Simulation summary

At the r2SCAN+rVV10 level, the Co2WSi2(100) surface (space group I4/mmm, No. 139) (3.5 Å film) shows a vacuum work function of 4.78 eV.
At the DFT-r2SCAN level, the Ta2Co(100) surface (space group I4/mcm, No. 140) (6.1 Å film) shows a vacuum work function of 3.50 eV.
At the rVV10 level, a sheet of V2Te3 (space group C2/m) (1 layer) shows a vacuum work function of 4.74 eV.
At the DFT-PBEsol level, the (0001) surface of Pt7Ag2 (space group P-31m) (6.9 Å film) shows a vacuum work function of 5.81 eV.
According to DFT-r2SCAN, the Pd2CuIn(100) surface (space group I4/mmm, No. 139) (6.1 Å film) has a vacuum work function of 4.41 eV.
According to DFT (LDA), the Ge5Te6(110) surface (space group C2/m, No. 12) (17.5 Å film) (remark: doubtful: the cells may differ in a second way, such as a distortion that only some of them made, so their differences needn't come from the stated change) has a vacuum work function of 5.05 eV.
According to DFT-HSE06, the VNi(110) surface (space group P4/mmm, No. 123) (5.3 Å film) has a vacuum work function of 4.27 eV.
At the HSEsol level, the CoAuSn6(10-10) surface (space group R-3, No. 148) (9.1 Å film) (remark: doubtful: the cells may differ in a second way, such as a distortion that only some of them made, so their differences needn't come from the stated change) shows a vacuum work function of 4.16 eV.